Formula & Space group & Functional & Density [g/cm³] & Energy above competing phases [meV/atom] & Cohesive energy [eV/atom] \\
\hline
Ti3SnO8 & P-421m & r2SCAN & 4.99 & 29 & 6.27 \\